First-principles data

[r²SCAN+U and HSE06] Co3Sb4O6F6 (R3): centre of the most intense infrared absorption band = 712 cm-1, intensity of the strongest IR band = 2379 km/mol, combined IR intensity of all vibrational modes = 9020 km/mol, ωLO,max = 769 cm-1
[DFT-r2SCAN] monoclinic Na3Cd2SbO6 (C2/m, monoclinic), at T = 300 K: lattice component of thermal conductivity (κl) = 4.5 W/(m·K), monoisotopic lattice thermal conductivity = 4.5 W/(m·K), lattice thermal conductivity κL for 100 nm grains = 2.9 W/(m·K), lattice thermal diffusivity = 1.6 mm²/s, ρc_v = 2.73 MJ/(m³ K), heat-capacity-weighted relative anharmonic linewidth (% of phonon frequency) = 3.4
[DFT-r2SCAN] orthorhombic Ba3Pb2(BO3)3Br (C2221, orthorhombic) (remark: signs depend on the cell's orientation): ionic contribution to the Pockels coefficient r52 = 0.81 pm/V, ionic contribution to the Pockels coefficient r41 = 0.79 pm/V, ionic contribution to the Pockels coefficient r63 = 0.37 pm/V
[DFT-r2SCAN] triclinic RbAu(SO4)2 (P-1, triclinic): ωLO,max = 1326 cm-1